crystal	system	functional	remark	reacting Si-Cl distance at the transition state [Å]	reacting Hf-O distance at the transition state [Å]	reacting Si-O distance at the transition state [Å]	reacting Hf-Cl distance at the transition state [Å]
a-SiO2 with a surface OH coverage of 4.1 per nm²	reaction O-[C4H12NSi]* + HfCp2Cl2 → O-Hf(C5H5)2Cl* + [C4H12NSi]Cl (HfCp2Cl2 = dichlorobis(cyclopentadienyl)hafnium) at a full inhibitor layer of bis(dimethylamino)dimethylsilane (bound by SiMe2(NMe2)2 + H* → SiC4H12N* + C2H7N; 2.1 per nm²), less one molecule per cell,, simulation cell cross-section 1.45 nm²	r2SCAN+rVV10	a spectator ligand has slipped on or left its metal; one patch of a glass that a learned potential made; the reference layer relaxed to a lower form; the slab has a lower form	2.43	2.31	2.14	2.64